| compound | system | functional | remark | result |
|---|---|---|---|---|
| SiF3I adsorbed on Ni/Si-terminated NiSi(010) (axes b < a < c) | - | RPBE//rev-vdW-DF2 | the same calculation in rev-vdW-DF2 missed its lab check | chemisorption or physisorption energy (negative if bound) 0.23 eV; ΔE_form (ref. HF(g), SiH4(g), HI(g), H2(g)) -3.75 eV |
| H2S/α-cristobalite SiO2(101) with 4.9 F nm⁻² | coverage 0.61 per nm², intact | rev-vdW-DF2//r²SCAN+rVV10 | not checked against measurements | E_slab+ads − E_slab − E_ads,free -0.21 eV |
| SiH2(NMe2)2 adsorbed on hydroxylated monoclinic ZrO2(-111), with 4.5 bridging OH per nm² | coverage 0.75 per nm², intact | RPBE-D3//r²SCAN+rVV10 | not checked against measurements; a bond of the surface opens | E_slab+ads − E_slab − E_ads,free -1.47 eV |
| MoF6 adsorbate on the clean (110) surface of molybdenum | coverage 0.89 per nm², intact | rev-vdW-DF2 | the same calculation in r2SCAN+rVV10 missed its lab check; at best metastable, as a reacted form is lower in r2SCAN+rVV10 | E_slab+ads − E_slab − E_ads,free -2.53 eV |